Si: silicon with 3 N and 1 Si added, in charge state +1, structure 88b0df by PBEsol → energy change from the start -0.47 eV